| formula | space group | case | theory | remark | result |
|---|---|---|---|---|---|
| CoLu6O24V5 | I-4, no. 82 | - | r²SCAN+U | - | maximum local magnetic moment 2.48 μ_B; magnetization 0.00 T; energy advantage of parallel spin alignment over the best alternative arrangement -25 meV per magnetic atom |
| half-Heusler HfRhSb | F-43m, no. 216 | (110) slab | r2SCAN | - | surface formation energy 1.74 J m⁻² |
| KAcONH | R3m | - | r2SCAN | - | density ρ 5.66 g cm⁻³; cohesive energy per atom 4.40 eV per atom |
| TaW | Cmmm, no. 65 | (111) slab | r2SCAN | - | surface formation energy 3.02 J m⁻² |
| YNi6Ge6 | P6/mmm | - | r2SCAN | - | cell volume per atom 13.7 Å^3/atom |
| BaMgO2 | P3121 | (10-12) surface | r2SCAN | - | valence band maximum below the vacuum level 3.46 eV |
| Hg2(HF)(OH)2F2 | P21 | - | r²SCAN+rVV10 | - | cell volume per atom 11.6 Å^3/atom |
| Lu2Mg7Sn | P4/mmm, no. 123 | - | r2SCAN | - | formation enthalpy -0.12 eV per atom |
| Bi4NaTi4W18 | P4/mmm, no. 123 | - | r2SCAN | - | net magnetization 0.00 μB per atom |
| O15PoW4 | P-1, no. 2 | - | r²SCAN+U | - | bulk elastic modulus 60 GPa |
| AgCd2InS4 | Cm, no. 8 | - | HSE06 | - | theoretical direct band gap 1.26 eV; theoretical band gap including spin-orbit coupling 1.25 eV |
| GaSBr | Pca21 | (010) surface | r²SCAN+rVV10 | - | surface formation energy 0.11 J m⁻² |
| AlCTi2 | R-3m, no. 166 | - | r2SCAN | - | formation enthalpy -0.61 eV per atom |
| NpMo6S8 | R-3 | - | r2SCAN | - | density ρ 6.43 g cm⁻³; ΔE vs. competing phases -53 meV per atom; cohesive energy per atom 5.17 eV per atom; total DOS at the Fermi energy 0.38 per eV per atom |
| PbZr2 | Pnma, no. 62 | - | r2SCAN | - | density ρ 9.35 g cm⁻³; ΔE vs. competing phases 12 meV per atom; cohesive energy per atom 5.05 eV per atom; total DOS at the Fermi energy 0.70 per eV per atom |
| Be4N4Ti | P2/c, no. 13 | spin-paired calculation | r2SCAN | - | formation enthalpy -1.20 eV per atom |
| Hf2RuPdAs2 | I-42d | (105) surface | r2SCAN | - | surface formation energy 1.85 J m⁻² |
| Ca2O10PbSi2Sn | P-1, no. 2 | - | r2SCAN | - | formation enthalpy -2.57 eV per atom |
| TbNiZn | Pnma | - | r2SCAN | - | bulk elastic modulus 95 GPa |
| Hf4N6Y | Cmcm, no. 63 | - | r2SCAN | - | bulk elastic modulus 228 GPa |
| AlAs3Ga2Ge3O18 | P312, no. 149 | (0001) slab, against: GaN | band alignment in DD-RSH-CAM (as a correction to r²SCAN+rVV10) | - | DD-RSH-CAM Ec − Ec(GaN) -3.01 eV; VBO relative to GaN (DD-RSH-CAM, positive for a deeper VBM) 4.90 eV; DD-RSH-CAM limiting barrier height for carriers from GaN -3.01 eV |
| Mg2MnNi2Cu | Cmcm | - | r2SCAN | - | bulk elastic modulus 109 GPa |
| Cd2MgPd | P4/mmm, no. 123 | - | PBEsol | - | formation enthalpy -0.34 eV per atom |
| AlCaLi2LuMgN4 | P2_1/m, no. 11 | - | r2SCAN | - | formation enthalpy -1.21 eV per atom |
| Nd2NiO4 | I4/mmm, no. 139 | neutral vacant O site (Va_O), at the O-rich extreme | r²SCAN+U | - | E_form 4.72 eV |
| O6Sn2Zr | Pbcn, no. 60 | - | HSE06 | - | theoretical electronic band gap 4.33 eV |
| GaPd | P2_13, no. 198 | - | r2SCAN | - | density ρ 9.92 g cm⁻³; cohesive energy per atom 4.13 eV per atom; total DOS at the Fermi energy 0.264 per eV per atom |
| B2GaMo2 | P4/mbm, no. 127 | (201) slab | r2SCAN | - | WF 4.50 eV |
| Au3BaCs | Pmmn, no. 59 | (001) slab | r2SCAN | - | surface formation energy 0.13 J m⁻² |
| Al4La4Li10O20SiSr | Cm, no. 8 | - | PBE0 | - | density ρ 4.34 g cm⁻³; ΔE vs. competing phases 32 meV per atom |
| WRh2Zn | Fm-3m | - | r2SCAN | the magnetic order is undecided | maximum local magnetic moment 0.32 μ_B; magnetization 0.21 T; magnitude of the spin polarisation P at the Fermi energy 24 %; energy advantage of parallel spin alignment over the best alternative arrangement 1 meV per magnetic atom |
| Al4PdRu3 | Pmmm, no. 47 | (001) slab | RPA, on RPBE's structures | - | CO adsorption energy (RPA) -1.86 eV |